Simulation summary

Formula  Symmetry  Method  E_onset (direct absorption, α = 1/μm) [eV]  Calculated blueshift of the absorption onset from the bandgap [eV]  E_onset (direct absorption, α = 10/μm) [eV]  α_dir(589 nm) [per μm]  Ideal solar conversion efficiency of a 0.5 micron thick PV cell without phonon-assisted absorption [%]
Cu2AuF6  C2/c  r2SCAN shifted to the HSE06 gap  3.01  0.18  3.05  0.00  3.7